## homogeneous gas reaction in which TaH(CH3)2Cl2 and AlH3 swap ligands to yield TaH2(CH3)Cl2 and AlH2(CH3)
ωB97X-D3(BJ) results
newly formed Ta–H bond distance in product 1: 1.75 Å
first-product Mayer bond order for the newly created Ta–H bond: 0.99
q_Hirshfeld(Ta) in product 1: 0.59 e
length of the newly formed Al–C bond in the second product: 1.95 Å
Mayer bond order of the second product's new aluminum–carbon bond: 1.07
Hirshfeld partial charge q(Al) in the second product: 0.52 e

## gas-phase protolysis TaH2(NH2)Cp2 + NH3 → TaH(NH2)2Cp2 + H2
ωB97X-D3(BJ) results
reacting Ta-H bond length in reactant 1: 1.76 Å
Mayer's bond order for the reacting tantalum-hydrogen bond in the first-listed reactant: 0.89
Hirshfeld stockholder charge of the first reactant's tantalum atom: 0.39 e
second reactant's reacting H–N bond length: 1.01 Å
BO_Mayer(H–N) of the reacting bond in reactant 2: 1.00